- alpha-alumina, Cl(O)-Si(Al) pair, charge -1, spin 1/2, about C1 symmetry, nucleus: Al with 5 O at 1.80 to 1.99 Å and 1 Cl at 2.13 Å, 4.49 Å from the atom with the most spin: DD-PBE0 on HSE06 geometries (remark: the isotropic part lacks core polarization) ²⁷Al isotropic hyperfine coupling constant 20.5 MHz, ²⁷Al dipolar hyperfine coupling b (A_∥ = a_iso + 2b) 1.36 MHz
- wurtzite AlN (P63mc), Ga on Al's site next to a vacancy of Al, charge -1, spin 1, about C1 symmetry, nucleus: Al with 4 N at 1.87 to 1.90 Å, 1.87 Å from the atom with the most spin: r2SCAN on HSE06 geometries (remark: the isotropic part lacks core polarization) ²⁷Al isotropic hyperfine coupling constant -14.1 MHz, ²⁷Al dipolar hyperfine coupling b (A_∥ = a_iso + 2b) 0.44 MHz